DFT results

Within r2SCAN, HfNbGa6 (space group P4/mmm) is found to have a 5d-projected local density of states at the Fermi level per eV per hafnium atom of 0.36, a 4d-projected local density of states at the Fermi level per eV per niobium atom of 0.48, a 4s-projected local density of states at the Fermi level per eV per gallium atom of 0.007 and a 4p-projected local density of states at the Fermi level per eV per gallium atom of 0.065. Li4ZrIrO6 (space group C2, no. 5) was studied in r2SCAN, where its E_form equals -2.22 eV atom⁻¹. Within r²SCAN+U, VSiO3 (space group C2/c, no. 15) is found to have a n(V 3d) per atom summed over filled states of 3.5, a barycentre of the filled part of the V 3d band referenced to the valence band edge Ev of -1.03 eV, a n(Si 3p) per atom summed over filled states of 0.9, a barycentre of the filled part of the Si 3p band referenced to the valence band edge Ev of -7.79 eV, a n(O 2p) per atom summed over filled states of 5.1 and a barycentre of the filled part of the O 2p band referenced to the valence band edge Ev of -6.06 eV. Within r²SCAN with spin–orbit coupling, Cs2RbNpO5 (space group Immm, no. 71) is found to have an Eg (r2SCAN+SOC) of 0.88 eV. Within r2SCAN, FeZn3 (space group P63/mmc) is found to have an average Bader volume per Fe atom of 12.8 Å^3 and an average Bader volume per Zn atom of 13.2 Å^3. Within r2SCAN, Ta2CoNiIr2Zn2 (space group P-4m2) is found to have an abs(CQ) for Zn of 0.481 MHz and a highest pure quadrupole resonance frequency of zinc of 0.136 MHz. C9H6BrNO (space group C2/c, no. 15) was studied in r²SCAN+rVV10, where its V/N equals 10.5 A^3/atom. Hf3VS8 (space group C2/m, no. 12) was studied in r²SCAN+rVV10, where its density of states at the Fermi level with spin-orbit coupling equals 0.07 per eV per atom and its cohesive energy including spin-orbit coupling equals 5.58 eV atom⁻¹. Pt2ZnIn (space group I4/mmm, no. 139) was studied in r2SCAN, where its calculated energy band gap equals 0.00 eV. Within r²SCAN+rVV10 shifted to the HSE06 gap, GaSe (space group C2/m) is found to have a n (λ = 589 nm, E nearly ⊥ ab) of 2.79, a refractive index for 589 nm light polarised parallel to the b-axis of 2.87 and an index of refraction at 7° to the a-axis for a wavelength of 589 nm of 3.26. Experimentally, GaSe (phase not stated) has a refractive index of 2.993 (at 632.8 nm, in the basal plane). CsTlHgTe2 (space group P2/c, no. 13) was studied in r²SCAN+rVV10, where its barycentre of the filled part of the Hg 5d band referenced to the valence band edge Ev equals -7.29 eV, its n(Te 5s) per atom summed over filled states equals 1.8, its barycentre of the filled part of the Te 5s band referenced to the valence band edge Ev equals -10.65 eV, its n(Te 5p) per atom summed over filled states equals 4.7 and its barycentre of the filled part of the Te 5p band referenced to the valence band edge Ev equals -1.82 eV. MgPdAu2 (space group I-4m2) was studied in r2SCAN, where its absorption cross section per particle volume (C_abs/V) for a small sphere immersed in water, 400 to 700 nm equals 23 μm²/μm³ and its absorption cross section per particle volume (C_abs/V) for a small sphere immersed in water, 700 to 1350 nm equals 4.2 μm²/μm³.